When a near-interface dangling-bond defect on a Si atom bonded to three O atoms, in SiO2 on (001) silicon (model 2) (2.6 Å into the amorphous SiO2 from interface 1, total charge 0, reaction: Si-H + HCl → Si-Cl + H2) is calculated with HSE06 hybrid DFT (remark: one path at one site in one model; not checked against measurements), the ΔEIS relative to a lone neutral passivated DB and HCl gas is 0.19 eV, the transition-state energy ETS referenced to the isolated neutral passivated dangling bond and HCl(g) is 2.18 eV, the ΔE of the final state (reference: passivated site alone at q = 0 and free HCl) is -0.16 eV and the ΔE_rxn (separated reactants → separated products) is -0.22 eV.

When trivalent Si center back-bonded to two Si atoms and one O atom near the interface of Si(001)/SiO2/HfO2 (0.6 Å into the Si from interface 1, the upper (001) face of Si against SiO2, total charge 0, reaction: Si-H + HCl → Si-Cl + H2) is calculated with r2SCAN meta-GGA (remark: one path at one site in one model; not checked against measurements), the ΔEIS relative to a lone neutral passivated DB and HCl gas is -0.71 eV, the transition-state energy ETS referenced to the isolated neutral passivated dangling bond and HCl(g) is 1.89 eV and the ΔE_rxn (separated reactants → separated products) is -0.50 eV.